Simulation summary

Al_Si at the (101) twin boundary of MnP-type NiSi, 1 solute atom per 1.01 nm² / r²SCAN (remark: not checked against measurements) / E_seg at the most stable segregation site, relative to a substitutional site in bulk NiSi (negative if bound) -0.14 eV